compound; symmetry; case; method; remark; electron effective mass m* [m0]; measured
Cd2Ag2ScLaP4; P3m1, #156; 1/1 superlattice; DFT (PBEsol); -; 0.41; -
cubic perovskite yttrium orthoaluminate; Pm-3m, #221; -; TASK; -; 0.50; -
ZnSiAsP; P-4, #81; 2/2 superlattice; r2SCAN meta-GGA; -; 0.41; -
Ba2SrMgSe2S2; Pm; 1 + 1 superlattice; DFT (PBEsol); -; 0.41; -
SnPb3Se2S2; Pmm2, #25; 1/1 superlattice; r2SCAN meta-GGA; doubtful; 0.28; -
ZnGa2S4 (zinc thiogallate); P-42m, #111; -; mBJ; -; 0.30; -
strontium lithium oxide (SrLi2O2); I41/amd, #141; -; r2SCAN meta-GGA; -; 0.47; -
Al2Te3 (aluminum telluride); I41md, #109; -; DFT (PBEsol); -; 0.36; -
SiGeO4; P2221, #17; 4/4 superlattice; DFT (PBEsol); -; 0.81; -
magnesium aluminum gallium selenide (MgAlGaSe4); P222, #16; 1/1 superlattice; WC; -; 0.18; -
Y2SeSF2; P2/c, #13; 2/2 superlattice; DFT (PBEsol); -; 0.70; -
Bi2Cd2SrBaH2; P21/m, #11; 2/2 superlattice; r2SCAN meta-GGA; -; 0.18; -
TiS2 (titanium disulfide); I-42d, #122; -; DFT (PBEsol); -; 1.28; TiS2 (C6 (CdI2 type), P-3m1): electron mass 1.5 m_e (9e+20 carriers per cm³, 298 K, n-type, slightly Ti-rich)
barium calcium oxide (BaCaO4); Cmmm, #65; 1/1 superlattice; OFR2; -; 0.66; -
ScN (scandium nitride); P42/mnm, #136; -; r2SCAN meta-GGA; -; 0.54; -
KYbSe2; P63/mmc; -; r2SCAN meta-GGA; -; 0.52; -
SrBaAt4; P-3m1, #164; 1/1 superlattice; rev-vdW-DF2; -; 0.22; -
Ba3STeSe; P2/m; 1 + 1 superlattice; WC; doubtful; 0.33; -
NbTaNaLiSe6; Amm2, #38; 2/2 superlattice; DFT (PBEsol); -; 0.66; -
Ca2Pb4Te3Se3; Pmmn; 2 + 2 superlattice; DFT (PBEsol); doubtful; 0.19; -
Ga2TeSSe; Cc, #9; -; r2SCAN meta-GGA; doubtful; 0.59; -
Sn2Ir2SeS; Pc, #7; 2/2 superlattice; HSE06 hybrid DFT; -; 2.38; -
ZnMnSr2O2S2; P3m1, #156; -; TM; doubtful; 0.25; -
rubidium gallium sulfide (RbGaS2); Ama2, #40; -; r2SCAN meta-GGA; -; 0.36; -